## N in place of O with additional F near the interface of amorphous SiO2 atop amorphous InGaZnO4 in model 2, d_int = 3.5 Å (in a-InGaZnO4, from interface #1)
r²SCAN results
remark: one site in one model; includes a wider rearrangement of the stack; not checked against measurements
binding energy (positive if bound) relative to interstitial F 7.0 Å into the amorphous InGaZnO4, Fermi level at the CBM of amorphous InGaZnO4: -0.21 eV